Simulation summary

PdZrSb2, (100) film, about 8 Å thick (on the ordered crystal's own axes), with Bi for the outermost Sb; DFT-PBEsol (remark: doubtful); near-Fermi-level density of states (DOS, window half-width ≈ 0.2 eV) 0.684 states/eV per atom